DFT results

We ran HISS on orthorhombic Be4ZrTi (Immm) (+1% biaxial strain in the (001) plane) and found that its calculated bandgap energy is 0.00 eV. When beta-InSe (+1% uniaxial strain along [11-20]) is calculated with PET-OMAD-S+D3(BJ) (machine-learned potential), the total energy per atom referenced to zero strain is 0.389 meV/atom and the longitudinal stress in uniaxial tension (+) or compression (−) is 0.477 GPa. When Zr2TiS3Se3 (R3) is calculated with r2SCAN+rVV10, the hole effective mass (harmonic mean over directions) is 0.276 mₑ. When RbTlI2O6 (Pm) is calculated with r2SCAN+rVV10, the mean atomic volume is 17.9 Å³ per atom.